Task: estimate the r2SCAN meta-GGA result for Hf2Ta2Al3 in P6/mmm.
Answer: adsorption energy of F by r2SCAN -2.371 eV

Task: estimate the r2SCAN meta-GGA result for the (001) facet of Ti5Co6Cu in Immm.
Answer: adsorption energy of F by r2SCAN -2.318 eV